boron arsenide in F-43m, No. 216, γ-line for a rigid shift of 1/2[1-10] on the (111) plane, on the shuffle plane, hole density n_h = 10×10²⁰ /cm³ (free carriers) / DFT (r2SCAN) / magnitude of the slip displacement vector 3.383 Å
HF2⁻-induced splitting of Sc(OH)2(H2O)-NHSc(OH)2(H2O) (ScN model cluster) at its Sc–N bond under aqueous conditions, plus 3 explicit H2O, etchant conc. 1 M, route beginning with attachment of the incoming group to the metal / PBE0-D3(BJ)/SMD//B3LYP-D4 (remark: this method missed its lab check; the change with temperature is unreliable; the metal has fewer neighbors than in many solids, so may react far more easily than its film; the metal may hold too few waters; ωB97M-V's barriers on metals are below measured ones; forms with a further bridge, which can be much lower, were left out) / common logarithm of the transition-state theory (TST) rate per bond per second in 1 molar etchant at 80 °C 6.3
Ru(0001)-p(2×2)-O (θ = 1/4, hcp sites), surface Ru atom (bonded to 9 Ru, and to F of the adsorbate; 1.2 Å below the adsorbate-free surface's top heavy atom) beside intact adsorbed SiMe3F, surface coverage 0.99 nm⁻² / r2SCAN+rVV10 / shortest Ru–Ru bond length 2.56 Å / longest Ru–Ru bond 2.71 Å / Ru–F(ads) bond length 2.27 Å
(2×1)-reconstructed Si(100) surface with each dimer atom capped by one H, C atom (in C9H24HfN3; bonded to 3 H and N; one of 3 alike) of the adsorbed product of the step Si-H* + Hf(NEtMe)4 → Si-Hf(NEtMe)3* + HNEtMe, surface coverage 0.85 nm⁻² / r2SCAN+rVV10 (remark: the product may have lower forms) / bond distance R(C–H) 1.10 Å / bond distance R(C–N) 1.45 Å / height above the topmost non-hydrogen atom of the adsorbate-free surface 2.5 Å
gaseous CaBr2⁻, doublet, anion of: calcium dibromide / ωB97X-D3(BJ) / Hirshfeld charge q(Ca) 0.01 e / Hirshfeld charge per Br atom -0.50 e / Hirshfeld spin on Ca 0.95 / Hirshfeld spin population ρ_spin of each Br 0.03
gas-phase reaction Zr(N(CH3)2)4 + HOSiH2OSiH2OH → Zr(OSiH2OSiH2OH)(N(CH3)2)3 + HN(CH3)2, second reactant: a molecular model of a pair of neighbouring silanols; surface modeled: silica / PW6B95-D3(BJ)//ωB97X-D3(BJ) (remark: not checked against measurements; a species has a lower, rearranged form) / ΔH_rxn at 298 K -117.7 kJ/mol
CoSi2 in Fm-3m, Sn on Si's site / RPBE + defect scattering theory (remark: not checked against measurements) / specific residual resistivity (dilute limit) 1.28 μΩ cm per at.%
nickel monosilicide in Pnma, No. 62, aluminum impurity atoms dissolved, chemical-potential range limited by precipitation of the pure elements or by vacancies forming spontaneously, without other compounds as competing phases / RPBE on r2SCAN geometries (remark: not checked against measurements) / activation energy for interstitial diffusion at equilibrium under Ni-rich conditions, referenced to the most stable site 4.55 eV / activation energy for interstitial diffusion at equilibrium under Si-rich conditions, referenced to the most stable site 3.63 eV
gaseous GeMe, name: methylgermanium / ωB97M-V without VV10//ωB97X-D3(BJ) (remark: not checked against measurements) / mean static electronic polarizability ⟨α⟩ 8.02 Å³
vacancy of S beside a vacancy of S across the layer in free-standing monolayer SnS (puckered) / r2SCAN+rVV10 (remark: a further charge may be stable) / most stable charge state for E_F at midgap 0.00 e
OH-terminated amorphous Ta2O5 (4.7 OH nm⁻²), reaction O-H* + HfCl4 → O-HfCl3* + HCl at a full inhibitor layer of trimethoxy(propyl)silane (bound by Si(nPr)(OMe)3 + H* → SiC5H13O2* + CH4O; 1.6 per nm²), less one molecule per cell,, 10 Pa gas pressure, 1.27 nm² cell / transition-state theory on rev-vdW-DF2//r2SCAN+rVV10 (remark: not checked against measurements; one patch of a glass that a learned potential made; the slab has a lower form; with estimated vibrations) / E_a(from adsorbed state, 250 °C) in the Arrhenius rate law 0.55 eV / log10(k/s⁻¹) from the adsorbed state at 250 °C 7.8 / log10 of the fraction of impinging molecules that react at 250 °C 0.0
gaseous BiH2Cl / PBE0-D3(BJ) / dipole moment 3.27 D / highest occupied molecular orbital eigenvalue, ε_HOMO -7.85 eV / calculated ε_LUMO − ε_HOMO 5.92 eV / vibrational zero-point energy 35.1 kJ/mol / S° at T = 298 K 288 J/(mol K) / harmonic IR peak position of the most intense band 1824 cm⁻¹
the gas-phase protolysis Al(CH3)3 + (CH3)3CNH2 → Al((CH3)3CNH)(CH3)2 + CH4 / ωB97X-D3(BJ) / entropy of reaction at 298 K and 1 bar -34.4 J/(mol K) / ΔZPE_rxn 0.9 kJ/mol
hexagonal La2O3 in P-3m1, Zn on La's site, net spin 0 μB at charge -1 and 1 μB at charge -2 / DD-r2SCAN (remark: one charge is never the lowest (negative U); such values missed their lab check) / vertical electron photoionization energy of the defect in charge state -2 2.26 eV
amorphous In2O3, In atom (bonded to 5 O; 2.58 Å from the defect) at interstitial H (charge +1; as a hydroxyl; nearest metals In at 2.6 Å, In at 2.6 Å, In at 2.9 Å, In at 3.0 Å and In at 3.2 Å) / LAK on r2SCAN geometries (remark: such values missed their lab check, which had only other elements; a learned potential made the glass) / ¹¹⁵In quadrupolar coupling constant C_Q 162 MHz
hydroxylated α-Al2O3(0001) surface with 15.3 bridging OH groups per nm², surface O atom (bonded to 2 H and 2 Al; donating an H bond to Br, donating 2 H bonds to O; level with the adsorbate-free surface's top heavy atom) beside reacted HBr (split into Br (with no bond to the surface) and H (on O)), surface coverage 0.73 nm⁻² / HSE06 ΔSCF on r2SCAN+rVV10 geometries (remark: its lab check passed, but had no case like this; other products may be lower) / binding energy E_b of the oxygen 1s level with respect to the vacuum level of the surface without adsorbates (calibrated to one measured line) 537.40 eV / O 1s relative binding energy (substrate line set to zero) 3.24 eV
clean Mo(110), reaction [C5H7O2]* + Mo(NMe2)4 → NMe2* + [C5H7O2]Mo(NMe2)3* (Mo(NMe2)4 = tetrakis(dimethylamido)molybdenum) at a full inhibitor layer of acetylacetone (enol) (bound by Hacac → C5H7O2* + ½ H2; 3.3 per nm²), less one molecule per cell,, 1.54 nm² supercell / rev-vdW-DF2//r2SCAN+rVV10 (remark: not checked against measurements; the reference layer relaxed to a lower form) / ΔE, separated reactants → adsorbed products 2.12 eV
gas-phase dissociative electron attachment e⁻ + Zr(MeCp)2(OMe) → Zr(MeCp)2⁻ + OCH3 / ωB97M-V//ωB97X-D3(BJ) (remark: not checked against measurements) / thermochemical threshold at 0 K 4.55 eV
clean W(110), reaction AlMe2(OiPr) → AlC4H10O* + CH3* (AlMe2(OiPr) = isopropoxodimethylaluminium) at a full inhibitor layer of aniline (bound by aniline → C6H6N* + ½ H2; 2.0 per nm²), 1.48 nm² supercell / r2SCAN+rVV10 (remark: not checked against measurements; a higher saddle may lie on the way) / ΔE_TS (vs. separated reactants) -1.63 eV / activation energy E_a referenced to the adsorbed state 0.13 eV / ΔE_TS = E_TS(with inhibitor) − E_TS(without inhibitor), best site on each surface 1.35 eV
gas-phase dissociation RhCp2⁺ → RhCp⁺ + Cp / ωB97M-V//ωB97X-D3(BJ) (remark: not checked against measurements) / energy change on dissociation at 0 K 5.38 eV
wz-CoO(0001) with 5.7 bridging OH nm⁻², as a model of the native oxide on cobalt, butylphosphonic acid adsorbed, 1.40 nm² supercell / transition-state theory on rev-vdW-DF2//r2SCAN+rVV10 (remark: not checked against measurements; this method nearly closes the oxide's gap) / k_B T² d ln k_des/dT for molecular desorption at 250 °C 1.75 eV / log10 of the molecular desorption rate constant in s⁻¹ at 150 °C 0.0 / log10 of the molecular desorption rate constant in s⁻¹ at 250 °C 4.0 / log10 of the molecular desorption rate constant in s⁻¹ at 350 °C 6.7 / log10 of the molecular desorption rate constant in s⁻¹ at 450 °C 8.7
Al(C2H5)2Cp adsorbed on Al-terminated γ-TiAl(110) / detailed balance with unit sticking on r2SCAN+rVV10//rev-vdW-DF2 (remark: the same calculation in rev-vdW-DF2 missed its lab check on binding energies; some starts fell apart, so it may be short-lived; the slab's lower magnetic state isn't used) / base-10 logarithm of the desorption rate constant in s⁻¹ at 200 °C 5.8 / base-10 logarithm of the desorption rate constant in s⁻¹ at 300 °C 8.1 / base-10 logarithm of the desorption rate constant in s⁻¹ at 400 °C 9.7
reaction Ti(N(CH3)2)* → Ti* + N(CH3)2* on Si-terminated C49-TiSi2(021) (axes a < c < b) / harmonic transition-state theory on rev-vdW-DF2 (remark: this method missed its lab check on barriers) / log10(k_f/s⁻¹) at 200 °C -3.5 / log10(k_f/s⁻¹) at 300 °C -0.9 / log10(k_f/s⁻¹) at 400 °C 0.9 / lg(k_rev/s⁻¹) at 300 °C, site-normalised, unit coverages 3.4
F-adsorbed InP(110) (θ = 20.4 F/nm², initially adsorbate-free surface), removal of one surface atom as PF3(g), 1.47 nm² surface cell / HSE06//r2SCAN+rVV10 (remark: not checked against measurements; a rebuilt layer, which a real surface needn't reach; an upper bound) / minimum removal energy over the sites sampled, any ligands coming from the surface 0.06 eV